Relaxed structures from a DFT study of Ge on Si's site at the Si core of the Frank partial of vacancy type in SiC (P63mc)

They can include metastable forms and reference structures, such as a clean host or a free molecule. Learned potentials proposed many of the starting structures, and made any amorphous part.

The defect in the dipole's cell (C360GeSi359, charge +1, net moment 1 μB), relaxed in r2SCAN:
720
Lattice="15.9459 -19.0004 0.0069 16.0182 19.0004 0.1043 0 0 12.3107" pbc="T T T"
C 15.935 -9.072 0.032
C 21.251 -8.998 0.053
Si 19.472 -8.435 0.05
C 14.196 -6.486 0.052
C 19.479 -6.547 0.074
Si 15.983 -5.93 0.071
Si 21.234 -5.867 0.076
C 16.03 -4.059 0.108
C 21.249 -4.001 0.097
C 10.709 -3.706 0.073
Si 17.795 -3.438 0.113
Si 12.551 -3.339 0.107
C 8.99 2.87 0.119
Si 21.249 3.991 0.149
C 10.689 5.606 0.117
Si 7.115 5.749 0.066
C 16.011 5.93 0.125
C 21.276 5.852 0.108
Si 12.461 6.378 0.121
Si 17.772 6.571 0.117
C 7.126 7.652 0.065
C 12.468 8.253 0.098
C 17.769 8.463 0.092
Si 10.66 8.682 0.088
Si 15.992 9.078 0.092
C 10.662 10.561 0.066
C 17.874 -1.565 0.153
C 12.69 -1.511 0.191
Si 10.987 -0.871 0.25
Si 16.136 -0.935 0.164
Si 21.36 -0.914 0.153
C 16.127 0.929 0.196
Si 14.395 1.551 0.21
Si 19.541 1.551 0.225
C 14.295 3.409 0.165
C 19.493 3.422 0.159
Si 10.739 3.754 0.155
Si 16.036 4.057 0.155
C 11.046 0.916 0.296
C 21.277 0.916 0.307
Si 9.238 1.045 0.399
Si 6.33 0.248 1.222
C 4.489 -0.355 1.349
C 25.257 0.463 1.348
C 7.998 -3.323 1.402
C 2.628 -2.9 1.444
Si 4.454 -2.309 1.418
Si 0.784 0.326 1.426
C 16.78 -16.751 1.469
C 18.616 -14.199 1.52
C 13.232 -14.032 1.501
Si 15.03 -13.484 1.513
Si 20.402 -13.516 1.548
C 15.041 -11.567 1.543
C 9.73 -11.095 1.519
Si 13.285 -10.82 1.537
C 7.944 -8.385 1.501
Si 11.514 -8.147 1.54
C 6.164 -5.675 1.476
Si 7.969 -5.232 1.46
Si 24.228 -1.103 1.542
C 30.89 -0.304 1.536
Si 27.181 0.557 1.486
C 6.347 2.287 1.476
Si 2.658 2.882 1.47
C 20.4 -11.589 1.575
Si 18.606 -10.995 1.563
C 18.597 -9.096 1.583
C 13.265 -8.928 1.556
C 23.923 -8.75 1.602
Si 16.829 -8.456 1.579
Si 22.116 -8.307 1.597
C 16.843 -6.567 1.606
C 22.114 -6.44 1.613
C 11.52 -6.263 1.559
Si 18.609 -5.937 1.616
Si 13.341 -5.833 1.594
Si 23.861 -5.714 1.603
C 18.645 -4.064 1.645
C 13.398 -3.982 1.642
C 23.83 -3.895 1.604
Si 20.395 -3.405 1.645
Si 9.814 -3.02 1.615
Si 25.48 -2.986 1.6
C 29.14 -2.956 1.618
C 27.363 2.535 1.566
Si 29.186 3.034 1.576
Si 8.035 3.314 1.631
Si 23.877 3.802 1.578
C 8.027 5.218 1.619
C 23.932 5.649 1.589
Si 25.753 6.007 1.602
Si 9.778 6.1 1.648
Si 20.415 6.509 1.644
C 9.796 7.98 1.629
Si 7.981 8.374 1.607
C 15.124 8.422 1.636
C 20.417 8.391 1.622
Si 23.993 8.724 1.609
Si 13.331 8.941 1.632
Si 18.655 9.077 1.626
C 13.32 10.839 1.609
C 18.642 10.976 1.607
Si 11.511 11.296 1.604
Si 22.201 11.413 1.602
Si 16.858 11.632 1.605
C 11.497 13.21 1.591
C 16.842 13.556 1.584
Si 13.222 14.079 1.589
Si 18.637 14.172 1.576
Si 14.98 16.753 1.562
Si 15.184 -3.419 1.653
C 15.278 -1.554 1.701
C 20.491 -1.545 1.686
Si 13.555 -0.915 1.728
Si 18.733 -0.937 1.696
Si 16.962 1.562 1.734
C 11.681 3.321 1.706
C 16.897 3.438 1.698
C 22.092 3.36 1.692
Si 13.415 3.992 1.698
Si 18.643 4.056 1.693
C 13.372 5.841 1.664
C 18.641 5.931 1.66
Si 15.128 6.537 1.66
C 9.935 -1.182 1.82
C 13.57 0.926 1.759
C 18.697 0.927 1.754
Si 11.836 1.51 1.81
Si 22.167 1.515 1.885
C 8.764 -0.103 2.065
C 7.302 -0.57 2.578
Si 24.476 1.277 2.834
Si 7.177 -2.524 2.895
Si 3.556 0.31 2.921
C 14.039 -16.689 3.004
Si 15.869 -16.095 3.014
C 15.912 -14.17 3.047
Si 12.38 -13.293 3.045
Si 8.847 -7.851 3.04
C 8.834 -5.95 3.017
Si 5.311 -4.952 3.007
C 5.345 -3.002 2.967
C 1.717 -0.323 2.955
C 28.058 -0.267 3.038
C 3.584 2.239 3
Si 5.396 2.914 3.025
Si 17.709 -13.553 3.063
C 17.716 -11.636 3.094
C 12.383 -11.38 3.071
Si 15.941 -10.967 3.088
Si 21.262 -10.884 3.122
Si 10.636 -10.567 3.061
C 15.935 -9.072 3.11
C 21.251 -8.998 3.131
C 10.6 -8.675 3.072
Si 14.178 -8.365 3.103
Si 19.472 -8.435 3.128
Si 24.797 -8.042 3.142
C 14.196 -6.487 3.13
C 24.799 -6.172 3.14
Si 15.982 -5.93 3.148
Si 10.662 -5.575 3.097
Si 26.521 -5.271 3.136
Si 22.984 -3.317 3.141
C 26.491 -3.341 3.129
Si 28.16 -2.339 3.113
C 23.153 -1.42 3.113
Si 29.957 0.358 3.073
C 24.697 3.096 3.096
Si 26.541 3.333 3.114
C 5.381 4.871 3.079
C 26.6 5.253 3.137
Si 7.115 5.749 3.144
Si 23.074 6.331 3.14
C 7.126 7.652 3.143
C 23.076 8.206 3.146
C 10.662 10.561 3.144
C 21.303 10.847 3.144
C 15.976 10.98 3.148
Si 14.176 11.549 3.146
Si 19.538 11.585 3.142
C 14.151 13.487 3.128
C 19.528 13.507 3.12
Si 15.93 14.186 3.12
C 15.911 16.117 3.101
Si 17.728 16.75 3.087
C 19.479 -6.547 3.152
Si 21.234 -5.867 3.155
C 16.03 -4.059 3.186
C 21.248 -4.001 3.176
C 10.709 -3.706 3.15
Si 17.795 -3.438 3.191
Si 12.551 -3.339 3.185
C 17.874 -1.565 3.231
Si 16.136 -0.935 3.242
Si 21.358 -0.914 3.231
C 8.99 2.87 3.197
C 14.295 3.409 3.242
C 19.493 3.422 3.236
Si 10.739 3.754 3.233
Si 21.249 3.991 3.226
Si 16.036 4.057 3.233
C 10.689 5.606 3.195
C 16.011 5.93 3.203
C 21.276 5.852 3.185
Si 12.461 6.377 3.198
Si 17.772 6.571 3.195
C 12.468 8.253 3.176
C 17.769 8.463 3.17
Si 10.66 8.682 3.166
Si 21.321 8.956 3.157
Si 15.993 9.077 3.17
C 12.69 -1.511 3.269
Si 10.987 -0.871 3.327
C 16.127 0.929 3.274
Si 14.395 1.551 3.288
Si 19.541 1.551 3.303
C 11.046 0.916 3.373
C 21.276 0.916 3.385
Si 9.238 1.045 3.476
Si 6.33 0.248 4.3
C 4.489 -0.355 4.427
C 25.257 0.461 4.424
C 16.78 -16.752 4.547
Si 7.97 -5.232 4.537
C 7.998 -3.323 4.479
C 2.63 -2.901 4.523
Si 4.455 -2.309 4.496
Si 0.783 0.325 4.503
Si 2.657 2.881 4.547
C 18.615 -14.199 4.598
C 13.231 -14.035 4.578
Si 15.029 -13.486 4.591
Si 20.402 -13.516 4.625
C 15.041 -11.568 4.621
C 9.73 -11.095 4.597
Si 18.605 -10.995 4.64
Si 13.285 -10.82 4.615
C 13.265 -8.928 4.634
C 7.945 -8.385 4.579
Si 11.514 -8.147 4.617
C 11.52 -6.263 4.636
C 6.165 -5.675 4.554
Si 24.227 -1.104 4.618
C 30.891 -0.306 4.615
Si 27.184 0.533 4.556
C 6.347 2.287 4.554
C 27.363 2.524 4.64
Si 14.971 16.754 4.634
C 20.4 -11.589 4.652
C 18.597 -9.097 4.66
C 23.923 -8.749 4.68
Si 16.829 -8.456 4.656
Si 22.117 -8.306 4.675
C 16.843 -6.567 4.684
C 22.116 -6.439 4.69
Si 18.609 -5.937 4.694
Si 13.341 -5.833 4.671
Si 23.864 -5.712 4.68
C 18.644 -4.064 4.723
C 13.398 -3.982 4.719
C 23.842 -3.892 4.677
Si 15.184 -3.419 4.73
Si 20.394 -3.405 4.723
Si 9.814 -3.02 4.693
Si 25.495 -2.978 4.671
C 29.11 -2.936 4.652
Si 29.184 3.029 4.653
Si 8.035 3.314 4.709
Si 23.877 3.802 4.656
C 8.027 5.218 4.696
C 23.932 5.649 4.667
C 13.372 5.841 4.742
C 18.641 5.931 4.737
Si 25.753 6.007 4.68
Si 9.778 6.1 4.725
Si 15.128 6.537 4.738
Si 20.415 6.509 4.722
C 9.796 7.98 4.707
Si 7.981 8.375 4.684
C 15.124 8.422 4.713
C 20.417 8.391 4.7
Si 23.993 8.724 4.686
Si 13.33 8.941 4.71
Si 18.655 9.077 4.704
C 13.319 10.839 4.687
C 18.642 10.976 4.685
Si 11.511 11.297 4.681
Si 22.201 11.413 4.68
Si 16.858 11.632 4.683
C 11.496 13.212 4.668
C 16.843 13.555 4.662
Si 13.218 14.085 4.661
Si 18.638 14.172 4.654
C 15.278 -1.554 4.779
C 20.49 -1.544 4.764
Si 13.555 -0.915 4.806
Si 18.733 -0.937 4.774
C 13.57 0.926 4.837
C 18.697 0.927 4.832
Si 16.962 1.562 4.812
C 11.681 3.321 4.784
C 16.896 3.438 4.776
C 22.092 3.36 4.77
Si 13.415 3.992 4.776
Si 18.643 4.056 4.771
C 9.935 -1.182 4.897
Si 11.836 1.51 4.887
Si 22.168 1.515 4.962
C 8.764 -0.103 5.142
C 7.302 -0.57 5.655
Si 24.478 1.276 5.91
C 5.346 -3.003 6.044
Si 7.178 -2.524 5.973
C 1.716 -0.324 6.033
Si 3.556 0.31 5.998
C 14.038 -16.69 6.082
Si 15.869 -16.096 6.091
C 15.911 -14.171 6.125
Si 17.709 -13.554 6.14
Si 12.38 -13.295 6.122
C 12.383 -11.381 6.149
Si 10.636 -10.567 6.139
C 10.6 -8.675 6.149
Si 8.847 -7.851 6.117
C 8.834 -5.95 6.095
Si 5.312 -4.952 6.085
C 28.058 -0.269 6.118
C 3.583 2.239 6.077
Si 5.396 2.914 6.103
C 17.716 -11.636 6.172
Si 15.94 -10.968 6.166
Si 21.262 -10.884 6.2
C 15.935 -9.073 6.188
C 21.251 -8.998 6.208
Si 14.178 -8.365 6.18
Si 19.472 -8.435 6.206
Si 24.798 -8.041 6.22
C 14.195 -6.487 6.208
C 19.48 -6.547 6.229
C 24.799 -6.171 6.218
Si 15.982 -5.93 6.226
Si 21.235 -5.866 6.232
Si 10.662 -5.575 6.175
Si 26.521 -5.269 6.213
C 10.709 -3.706 6.228
Si 22.99 -3.317 6.215
C 26.492 -3.339 6.207
Si 28.157 -2.335 6.179
C 23.155 -1.421 6.19
Si 29.957 0.357 6.151
C 24.697 3.095 6.173
Si 26.542 3.328 6.189
C 5.381 4.871 6.157
C 26.6 5.25 6.214
Si 7.115 5.749 6.222
Si 23.074 6.331 6.217
C 7.126 7.653 6.221
C 23.076 8.206 6.224
C 17.769 8.463 6.247
Si 10.66 8.682 6.243
Si 21.321 8.956 6.234
Si 15.992 9.078 6.248
C 10.662 10.561 6.222
C 21.304 10.847 6.222
C 15.975 10.98 6.225
Si 14.175 11.55 6.221
Si 19.538 11.585 6.22
C 14.149 13.491 6.201
C 19.529 13.507 6.197
Si 15.929 14.186 6.196
C 15.904 16.117 6.174
Si 17.726 16.75 6.162
C 16.029 -4.059 6.263
C 21.251 -4 6.252
Si 17.794 -3.438 6.268
Si 12.551 -3.339 6.263
C 17.873 -1.565 6.308
C 12.69 -1.511 6.347
Si 16.136 -0.935 6.32
Si 21.359 -0.914 6.309
C 8.99 2.87 6.274
C 14.295 3.409 6.32
C 19.493 3.422 6.314
Si 10.739 3.754 6.31
Si 21.249 3.991 6.304
Si 16.036 4.057 6.311
C 10.689 5.606 6.273
C 16.011 5.929 6.28
C 21.276 5.852 6.263
Si 12.461 6.377 6.276
Si 17.772 6.571 6.272
C 12.468 8.252 6.253
Si 10.987 -0.871 6.405
C 16.127 0.93 6.352
Si 14.395 1.551 6.365
Si 19.542 1.551 6.381
C 11.046 0.916 6.451
C 21.277 0.916 6.462
Si 9.238 1.045 6.554
Si 6.33 0.248 7.378
C 4.489 -0.355 7.505
C 25.257 0.461 7.502
C 16.78 -16.752 7.624
C 6.165 -5.675 7.632
Si 7.97 -5.232 7.615
C 7.998 -3.323 7.557
C 2.63 -2.901 7.598
Si 4.455 -2.309 7.572
Si 0.783 0.325 7.581
Si 27.184 0.533 7.634
C 6.347 2.287 7.631
Si 2.657 2.881 7.625
C 18.615 -14.199 7.675
C 13.231 -14.035 7.656
Si 15.029 -13.486 7.668
Si 20.402 -13.516 7.703
C 15.041 -11.568 7.699
C 20.4 -11.589 7.73
C 9.73 -11.095 7.674
Si 18.605 -10.995 7.718
Si 13.285 -10.82 7.692
C 18.597 -9.097 7.737
C 13.265 -8.928 7.711
Si 16.829 -8.456 7.734
C 7.945 -8.385 7.656
Si 11.514 -8.147 7.695
C 11.52 -6.263 7.714
Si 13.341 -5.833 7.749
Si 25.496 -2.978 7.749
C 29.11 -2.935 7.715
Si 24.228 -1.104 7.696
C 30.891 -0.305 7.693
C 27.364 2.524 7.718
Si 29.184 3.029 7.73
Si 23.877 3.803 7.733
C 23.932 5.649 7.744
C 11.496 13.212 7.745
C 16.843 13.555 7.738
Si 13.218 14.085 7.735
Si 18.638 14.172 7.731
Si 14.971 16.754 7.708
C 23.923 -8.749 7.757
Si 22.117 -8.306 7.752
C 16.843 -6.567 7.761
C 22.116 -6.439 7.767
Si 18.609 -5.937 7.771
Si 23.864 -5.712 7.757
C 18.644 -4.064 7.8
C 13.398 -3.982 7.797
C 23.842 -3.892 7.755
Si 15.184 -3.419 7.808
Si 20.394 -3.405 7.799
Si 9.814 -3.02 7.77
C 20.49 -1.544 7.841
Si 8.035 3.314 7.786
C 22.092 3.36 7.847
Si 18.643 4.056 7.848
C 8.027 5.218 7.774
C 13.372 5.841 7.82
C 18.641 5.931 7.815
Si 25.752 6.007 7.756
Si 9.778 6.1 7.803
Si 15.128 6.537 7.815
Si 20.415 6.509 7.8
C 9.796 7.98 7.785
Si 7.981 8.375 7.762
C 15.124 8.422 7.791
C 20.417 8.391 7.778
Si 23.993 8.724 7.764
Si 13.33 8.941 7.787
Si 18.655 9.077 7.782
C 13.319 10.839 7.763
C 18.642 10.976 7.762
Si 11.511 11.297 7.758
Si 22.201 11.413 7.758
Si 16.858 11.632 7.76
C 15.278 -1.554 7.857
Si 13.555 -0.915 7.883
Si 18.733 -0.937 7.852
C 13.57 0.926 7.914
C 18.697 0.927 7.909
Si 16.962 1.562 7.89
C 11.681 3.321 7.862
C 16.897 3.438 7.853
Si 13.415 3.992 7.854
C 9.935 -1.182 7.975
Si 11.836 1.51 7.965
Si 22.168 1.515 8.04
C 8.764 -0.103 8.22
C 7.302 -0.57 8.733
Si 24.478 1.278 8.987
C 5.345 -3.002 9.122
Si 7.177 -2.524 9.051
C 1.717 -0.323 9.11
Si 3.556 0.31 9.076
C 14.039 -16.689 9.16
Si 15.869 -16.095 9.169
C 15.912 -14.17 9.203
Si 17.709 -13.553 9.218
Si 12.38 -13.293 9.199
C 17.716 -11.636 9.249
C 12.383 -11.38 9.227
Si 15.941 -10.967 9.243
Si 10.636 -10.567 9.216
C 10.6 -8.675 9.227
Si 8.847 -7.851 9.195
C 8.834 -5.95 9.173
Si 5.311 -4.952 9.163
Si 28.16 -2.338 9.245
C 28.058 -0.267 9.197
Si 29.957 0.358 9.228
C 3.584 2.239 9.155
Si 5.396 2.914 9.18
C 5.381 4.871 9.234
C 15.911 16.117 9.247
Si 17.728 16.75 9.238
Si 21.262 -10.884 9.277
C 15.935 -9.072 9.265
C 21.251 -8.998 9.286
Si 14.178 -8.365 9.258
Si 19.472 -8.435 9.283
Si 24.797 -8.042 9.297
C 14.196 -6.487 9.285
C 19.479 -6.547 9.306
C 24.799 -6.172 9.295
Si 15.982 -5.93 9.303
Si 21.234 -5.867 9.309
Si 10.662 -5.575 9.253
Si 26.521 -5.271 9.291
C 16.03 -4.059 9.341
C 21.248 -4.001 9.328
C 10.709 -3.706 9.306
Si 17.795 -3.438 9.346
Si 12.551 -3.339 9.34
Si 22.984 -3.317 9.29
C 26.492 -3.341 9.286
C 23.154 -1.42 9.266
C 24.697 3.097 9.25
Si 26.541 3.334 9.264
C 26.6 5.254 9.29
Si 7.115 5.749 9.299
C 21.276 5.852 9.341
Si 23.074 6.331 9.295
C 7.126 7.652 9.298
C 23.076 8.206 9.301
C 12.468 8.253 9.331
C 17.769 8.463 9.325
Si 10.66 8.682 9.321
Si 21.321 8.956 9.312
Si 15.993 9.077 9.325
C 10.662 10.561 9.299
C 21.303 10.847 9.299
C 15.976 10.98 9.303
Si 14.176 11.549 9.297
Si 19.538 11.585 9.297
C 14.151 13.487 9.274
C 19.528 13.507 9.275
Si 15.93 14.186 9.272
C 17.874 -1.565 9.386
C 12.69 -1.511 9.424
Si 16.136 -0.935 9.397
Si 21.359 -0.914 9.386
C 16.127 0.929 9.429
Si 14.395 1.551 9.443
C 8.99 2.87 9.352
C 14.295 3.409 9.398
C 19.493 3.422 9.392
Si 10.739 3.754 9.388
Si 21.249 3.991 9.382
Si 16.036 4.057 9.388
C 10.689 5.606 9.35
C 16.011 5.93 9.358
Si 12.461 6.377 9.354
Si 17.772 6.571 9.35
Si 10.987 -0.871 9.483
C 11.046 0.916 9.529
C 21.277 0.916 9.54
Si 19.542 1.551 9.458
Si 9.237 1.045 9.632
Si 6.33 0.248 10.455
C 7.998 -3.323 10.635
C 4.489 -0.355 10.582
C 25.257 0.465 10.579
C 16.781 -16.751 10.702
C 13.232 -14.031 10.733
Si 15.03 -13.484 10.746
C 7.944 -8.385 10.734
C 6.164 -5.675 10.709
Si 7.969 -5.232 10.693
C 2.628 -2.9 10.677
Si 4.454 -2.309 10.651
Si 0.784 0.326 10.659
Si 27.182 0.557 10.704
C 6.347 2.287 10.709
Si 2.658 2.882 10.702
C 18.616 -14.199 10.753
Si 20.402 -13.516 10.78
C 15.041 -11.567 10.776
C 20.4 -11.589 10.807
C 9.73 -11.095 10.752
Si 18.606 -10.995 10.795
Si 13.285 -10.82 10.77
C 18.597 -9.096 10.815
C 13.265 -8.927 10.789
C 23.923 -8.75 10.834
Si 16.829 -8.456 10.811
Si 22.116 -8.307 10.83
Si 11.514 -8.147 10.773
C 16.843 -6.567 10.839
C 22.114 -6.44 10.845
C 11.52 -6.263 10.791
Si 18.609 -5.937 10.849
Si 13.341 -5.833 10.827
Si 23.861 -5.714 10.834
C 23.83 -3.895 10.828
Si 9.814 -3.02 10.848
Si 25.48 -2.986 10.821
C 29.14 -2.955 10.75
Si 24.228 -1.103 10.772
C 30.891 -0.304 10.771
C 27.363 2.536 10.791
Si 29.186 3.035 10.807
Si 23.877 3.803 10.811
C 23.932 5.649 10.822
Si 25.753 6.007 10.834
Si 7.981 8.374 10.839
Si 23.993 8.724 10.842
C 13.32 10.839 10.841
C 18.642 10.976 10.84
Si 11.511 11.296 10.835
Si 22.201 11.413 10.835
Si 16.858 11.632 10.837
C 11.497 13.21 10.823
C 16.842 13.556 10.816
Si 13.222 14.08 10.807
Si 18.637 14.172 10.809
Si 14.98 16.753 10.78
C 18.645 -4.064 10.878
C 13.398 -3.982 10.875
Si 15.184 -3.419 10.886
Si 20.395 -3.405 10.877
C 15.278 -1.554 10.934
C 20.491 -1.544 10.919
Si 18.733 -0.937 10.929
Si 8.035 3.314 10.864
C 11.681 3.321 10.939
C 16.897 3.438 10.931
C 22.093 3.36 10.925
Si 13.415 3.992 10.931
Si 18.643 4.056 10.926
C 8.027 5.218 10.851
C 13.372 5.841 10.898
C 18.641 5.931 10.893
Si 9.778 6.1 10.881
Si 15.128 6.537 10.893
Si 20.415 6.509 10.878
C 9.796 7.98 10.862
C 15.124 8.422 10.869
C 20.417 8.391 10.855
Si 13.331 8.942 10.865
Si 18.655 9.077 10.859
Si 13.555 -0.915 10.961
C 13.57 0.926 10.992
C 18.697 0.927 10.987
Si 11.836 1.51 11.043
Si 16.962 1.562 10.967
C 9.935 -1.182 11.053
Si 22.168 1.515 11.118
C 8.764 -0.103 11.298
C 7.302 -0.57 11.811
Si 7.177 -2.524 12.128
Si 24.477 1.278 12.066
C 14.044 -16.678 12.237
Si 15.872 -16.09 12.247
Si 5.311 -4.952 12.24
C 5.345 -3.002 12.2
C 1.716 -0.323 12.188
Si 3.556 0.31 12.153
C 3.584 2.239 12.233
C 15.914 -14.167 12.28
Si 17.71 -13.552 12.296
Si 12.381 -13.293 12.277
C 17.716 -11.635 12.327
C 12.383 -11.38 12.304
Si 15.941 -10.967 12.321
Si 10.636 -10.567 12.294
C 10.6 -8.675 12.305
Si 14.178 -8.365 12.335
Si 8.847 -7.851 12.273
C 8.834 -5.95 12.25
Si 10.662 -5.575 12.33
Ge 28.147 -2.306 12.335
C 23.156 -1.421 12.345
C 28.064 -0.182 12.27
Si 29.964 0.376 12.305
Si 5.396 2.914 12.258
C 24.697 3.096 12.328
Si 26.541 3.334 12.345
C 5.381 4.871 12.312
C 15.903 16.118 12.329
Si 17.725 16.75 12.318
Si 21.262 -10.885 12.355
Si 24.796 -8.045 12.375
C 24.794 -6.177 12.373
Si 26.514 -5.283 12.369
C 26.432 -3.375 12.363
Si 22.987 -3.318 12.371
C 26.6 5.254 12.369
Si 23.074 6.331 12.373
C 23.076 8.206 12.379
Si 21.321 8.956 12.39
C 21.303 10.847 12.377
C 15.975 10.981 12.381
Si 14.175 11.551 12.376
Si 19.537 11.585 12.375
C 14.148 13.493 12.356
C 19.528 13.507 12.353
Si 15.928 14.187 12.352
